{"formula": "clean Cu(110)", "case": "C atom (in C6H5CoO; bonded to H, 2 C and Co; one of 3 alike) of the adsorbed product of the step CoCp(CO)2 → Co(C5H5)(CO)* + CO*, coverage 0.93 per nm²", "xc": "RPBE ΔSCF on r2SCAN+rVV10 geometries", "remark": "its lab check passed, but had no case like this; the product may have lower forms", "core-level C 1s binding energy (from the Fermi level, calibrated to one measured line) [eV]": 284.57}
{"formula": "TiN(111), with a full layer of NH in the places of the next N", "case": "C atom (in C4H10AlO; bonded to 3 H and Al) of the adsorbed product of the step N-H* + AlMe2(OiPr) → N-AlMe(OiPr)* + CH4, coverage 1.08 per nm²", "xc": "r2SCAN ΔSCF on r2SCAN+rVV10 geometries", "remark": "its lab check passed, but had no case like this; an idealized termination; the product may have lower forms; the hole is probably overscreened in this small cell", "core-level C 1s binding energy (from the Fermi level, calibrated to one measured line) [eV]": 284.26}
{"formula": "clean Co(0001)", "case": "C atom (bonded to 3 H and C; one of 3 alike) of intact adsorbed NEt3, coverage 1.19 per nm²", "xc": "RPBE ΔSCF on r2SCAN+rVV10 geometries", "remark": "its lab check passed, but had no case like this; the hole is probably overscreened in this small cell", "core-level C 1s binding energy (from the Fermi level, calibrated to one measured line) [eV]": 284.75}
{"formula": "amorphous InGaZnO4 with a surface OH density of 6.9 nm⁻²", "case": "C atom (in C6H17HfN2O; bonded to 2 H, N and C; C-N 1.46 Å, C-C 1.53 Å) of the adsorbed product of the step O-Hf(NEtMe)3* + H2O → O-Hf(NEtMe)2(OH)* + HNEtMe (earlier: Hf(NEtMe)4 binds at O-H and loses NEtMe as HNEtMe), coverage 0.86 per nm²", "xc": "HSE06 ΔSCF on r2SCAN+rVV10 geometries", "remark": "its lab check passed, but had no case like this; one small patch, and a learned potential made the glass; the surface is metastable, as it has a lower form; the product may have lower forms", "core-level C 1s binding energy (from the vacuum level of the adsorbate-free surface, calibrated to one measured line) [eV]": 289.76}